| formula | symmetry | system | functional | remark | result |
|---|---|---|---|---|---|
| Sr₃Pt₄Zn₄ | I4̄2m, #121 | neutral carbon interstitial defect (Cᵢ), supercell size: 33 atoms, reference: pure elements | PET-OMat-S (machine-learned potential) | - | ΔEf 1.93 eV |
| (010)-oriented Mg₄La₂PtPd surface | Amm2, #38 | 6.4 Å thick | HSE06 | - | vacuum work function 3.20 eV |
| Y2Sc2Sb3Te | Cmmm | - | HSE06 | - | electronic DOS in a window of about ±0.4 eV centered on the Fermi energy 0.265 states/eV per atom |
| Co₄InSe₈ | F4̄3m, #216 | neutral indium antisite on the cobalt site (In_{Co}), 26-atom host supercell | r²SCAN+rVV10 | - | electronic DOS in a window of about ±0.4 eV centered on the Fermi energy 0.525 states/eV per atom |
| VMo₂TaS₈ | Imm2, #44 | neutral tantalum antisite on the molybdenum site (Ta_{Mo}), 24-atom host supercell | r²SCAN+D3(BJ) | - | mean radial displacement of the defect's first coordination shell (positive outward) 0.022 Å; maximum host-atom displacement 0.024 Å |
| (010)-oriented CdGePAs surface | Cc, #9 | 12.4 Å thick | PBEsol | - | calculated minimum direct band gap 1.010 eV |
| V₃Mo₃B₄ | C2, #5 | substitutional zirconium impurity at the vanadium site (Zr_{V}) (12-fold site), 1 of 9 replaced | HSE06 | - | electronic DOS in a window of about ±0.4 eV centered on the Fermi energy 0.313 states/eV per atom |
| Zr2ZnN | R-3m | (11-20) surface, 9.8 Å film | HISS+SOC | - | calculated energy gap 0.00 eV |
| KYSiS₄ | P2₁, #4 | - | SOGGA11-X | - | calculated widest band gap in the vicinity of the Fermi level 5.758 eV; calculated ε(lowest unoccupied) − ε(highest occupied) 5.758 eV |
| Ag₅Au₂ | C2/m, #12 | - | r²SCAN | - | average volume per atom 17.4 Å^3/atom |
| RuRh₃Al₈ | Immm, #71 | - | r²SCAN | doubtful: the cell and its end members may not have kept one structure | mixing energy relative to RuAl₂ and RhAl₂ in the I4/mmm structure 17.60 meV per atom |
| Hf2Zn3 | Cmcm | (001) surface, 4.2 Å film | PBEsol | - | vacuum work function 4.10 eV |
| Au6AgIn2Sb | Cm | neutral In vacancy (10-fold site), 30-atom cell | PBEsol | - | electronic DOS in a window of about ±0.4 eV centered on the Fermi energy 0.331 states/eV per atom |
| (100)-oriented Zn₂SnSiAs₄ surface | I4̄2m, #121 | 5.7 Å thick | HSE06 | - | nearest-neighbor distance averaged over all atoms 2.440 Å; vertical distance between the film's topmost and bottommost nuclei 5.631 Å; closest atom–atom distance 2.400 Å |
| Ti₆CO₂ | P3̄1m, #162 | - | LAK | - | electronic DOS in a window of about ±0.4 eV centered on the Fermi energy 0.708 states/eV per atom |
| Mg₂Rh₅GaB₂ | P4/mbm, #127 | substitutional tin impurity at the gallium site (Sn_{Ga}), 1 of 4 replaced | r²SCAN+SOC | - | substitution energy 0.77 eV |